DFT results

[TASK] an O vacancy near the interface of monoclinic ZrO2(001) on amorphous SiO2, 0.6 Å into the amorphous SiO2 from interface 2, at a site bonded to 1 Si + 1 Zr (remark: one site in one model; a metastable level in HSE06; not converged with the cell's size; the same calculation in HSE06 missed its lab check): transition level above valence band of monoclinic ZrO2 (+2/+1) = 4.03 eV